First-principles data

isolated neutral Cd–Au atom pair, lowest-energy state found, with respect to the isolated atoms | scalar-relativistic MP2 (remark: not checked against measurements) | V(r = 1.5 Å): 36.07 eV | V(r = 1.6 Å): 22.74 eV | V(r = 1.8 Å): 8.266 eV | V(r = 2 Å): 2.196 eV | V(r = 2.2 Å): -0.172 eV | V(r = 2.4 Å): -0.924 eV
a-InZnO (In:Zn = 5:1), Zn atom (bonded to 4 O at 1.93 to 2.03 Å), defect-free, melt-quenched sample 1 | r2SCAN with semicore states (remark: such values missed their lab check; a learned potential made the glass) | ⁶⁷Zn quadrupole coupling constant (C_Q): 22.5 MHz
Mo(CO)6 adsorbed on amorphous SiO2 with 2.1 OSiMe3 and 2.1 OH per nm², coverage 0.69 per nm², intact | r2SCAN+rVV10 (remark: one small patch, and a learned potential made the glass; the surface is metastable, as it has a lower form) | net atoms-in-molecules (Bader) charge on the adsorbate: -0.03 e | vacuum level shift upon adsorption: 0.22 eV
TiN (titanium mononitride) (Fm$\bar{3}$m), silicon atoms randomly occupying titanium lattice sites, Ti-site fraction 6%, overall site fraction 2.9/100 | PBEsol | electronic density of states at the Fermi energy, N(E$_F$): 0.39 states/(eV atom)
initially bare bixbyite In2O3(111), after replacing 0.6 O per nm² by S, reaction O(surface) + H2S(g) → S(surface) + H2O(g), 1.78 nm² cell | r2SCAN+rVV10 (remark: not checked against measurements) | ΔE$_r$ averaged over coverage from 0 to this value: -1.36 eV
clean Co(0001) surface, reaction Hacac → C5H7O2* + H* (by C-H scission; Hacac = acetylacetone (enol)), 0.84 nm² supercell | r2SCAN+rVV10 | Bader net atomic charge of the reacting C at the saddle point: -0.13 e | Bader net atomic charge of the reacting H at the saddle point: -0.12 e
Al (Fm-3m), cleavage on the (210) plane, cut between atomic planes 0.89 Å apart | r2SCAN | broken-bond density: 56.2 per nm² | longitudinal modulus along the plane normal: 150 GPa
HfCl4 adsorbed on Si0.5Ge0.5(100), with OH on each dimer's Si and H on its Ge, on alternate sides of the row, coverage 0.82 per nm², intact | r2SCAN+rVV10 (remark: one random arrangement of the alloy) | energy cost of deforming the surface to its adsorbed geometry: 0.17 eV | adsorbate contribution to the deformation energy: 0.38 eV | interaction energy of the deformed adsorbate and surface: -1.76 eV | non-local dispersion part of the adsorption energy: -0.40 eV | change in zero-point energy upon adsorption: 0.02 eV | ω$_{max}$ of the adsorbate (harmonic): 373 cm⁻¹